DFT results

Formula; Space group; Method; Result
Tl2HSBr; P21/m; HLE17; electron effective mass 0.42 m_e
GaTaO4 (gallium orthotantalate); I41md, no. 109; DFT-HSE06; calculated minimum direct band gap 4.014 eV
vanadium molybdenum fluoride (VMoF6); R-3, no. 148; HISS; net spin moment 0.6 μ_B/atom
Zr-Pd compound ZrPd2; Fddd, no. 70; PET-OMat-S (machine-learned potential); E_form -0.8 eV atom⁻¹